Computed values

Within DLPNO-CCSD(T)/CBS//B3LYP-D4 plus ωB97M-V/SMD solvation, the aqueous oxidation of the Si-H bond of SiH2(NH2)-H (a cluster model of hydrogen-rich nitride or polysilazane) by H2O2 (3 further explicit waters, etchant at 1 mol/L, multistep oxidation) (remark: this method missed its lab check; no saddle was found, so a constrained structure stands in for it) is found to have a Gibbs free energy change at 25 °C from the separated reactants to transition state 1 (Si-O bond-forming step) of 75.8 kJ mol⁻¹.

Within r2SCAN, the W-C pair (W on Mo's site and interstitial C) in Mo (space group Im-3m) (108-site supercell, 4.84 Å apart, sharing 1 host neighbour, C beside 6 Mo) is found to have a shortest C-Mo interatomic distance of 1.95 Å.

the protonolysis reaction SiBr3Cl(g) + HCl(g) → SiBr2Cl2(g) + HBr(g) was studied in transition-state theory with Eckart tunneling on CCSD(T)//ωB97X-D3(BJ) (remark: the same calculation in ωB97M-V missed its lab check on rates; its basis overbinds saddles with such heavy atoms, so the barrier is probably too low), where its log10 of the high-pressure-limit rate constant (cm³ molecule⁻¹ s⁻¹) at 100 °C equals -37.8, its log10 of the high-pressure-limit rate constant (cm³ molecule⁻¹ s⁻¹) at 200 °C equals -32.6, its log10 of the high-pressure-limit rate constant (cm³ molecule⁻¹ s⁻¹) at 300 °C equals -29.2 and its log10 of the high-pressure-limit rate constant (cm³ molecule⁻¹ s⁻¹) at 400 °C equals -26.7.

The reaction Al-O + HF → Al-F + H-O of one molecule with one Al-O bond in amorphous-phase LaAlO3 (one bond selected for low product energy, r = 1.76 Å, CN(attacked Al) = 4 O, CN(leaving O) = 2 Al + 1 La, angles to the bond at the leaving atom 95° and 121°) was studied in r2SCAN+rVV10 (remark: a learned potential made the glass; other bonds change too; the molecule falls apart with no barrier; the attacked bond doesn't fully break), where its reaction-energy zero-point correction ΔZPE (free gas and pristine glass as reference) equals 0.09 eV.